Simulation summary

With HSE06 hybrid DFT, we obtain for triclinic Li2InAlSeS3 [P1] (+0.8% (001) biaxial strain) a calculated smallest direct gap of 3.756 eV, an energy relative to the unstrained cell of 0.369 meV/atom and a mean in-plane stress, positive in tension of 0.332 GPa.
With DD-PBE0, we obtain for monoclinic Li2Pb2Se3 [C2/m] a calculated smallest direct gap of 1.701 eV.
With WC, we obtain for gallium(III) antimonide (under 1 GPa pressure) (remark: doubtful: the gap is so narrow that the bands may be crossed or inverted) a calculated smallest direct gap of 0.095 eV. Experiment gives GaSb (zincblende, F-43m) at ambient pressure a band gap of 0.75 eV (300 K).
Calculations on monoclinic In2SSe2 [Cm] with HSE06 hybrid DFT yield a calculated smallest direct gap of 1.236 eV.
With DFT-LDA, we obtain for orthorhombic Cd4SSe3 [Pmn21] a calculated smallest direct gap of 0.472 eV.
Calculations on hexagonal diamond Si [P63/mmc] (+2% biaxial strain in the (11-20) plane) with r2SCAN meta-GGA yield a calculated smallest direct gap of 1.228 eV. As measured, unstrained Si (phase not stated) has a smallest direct gap of 3.4 eV (4.2 K, at Γ point).
Calculations on tetragonal Zr2GeTiO8 [I-4] with DD-RSH-CAM yield a calculated smallest direct gap of 6.542 eV.
Calculations on BeCdZn2S4 [I-42m] with GLLB-SC yield a calculated smallest direct gap of 3.901 eV.
Calculations on monoclinic SrPbLaTaO6 [Cm] (at the lattice parameters of BaSrLaTaO6) with DFT (PBEsol) yield a calculated smallest direct gap of 3.284 eV.
With B1WC, we obtain for monoclinic ZnIn2S2Se2 [C2] a calculated smallest direct gap of 2.076 eV.
With DD-RSH-CAM, we obtain for tetragonal GaAl2P2Sb [I-4m2] (-1.2% [001] uniaxial strain) a calculated smallest direct gap of 1.728 eV.
With HSE06 hybrid DFT, we obtain for rhombohedral CdHgO2 [R-3m] a calculated smallest direct gap of 1.819 eV.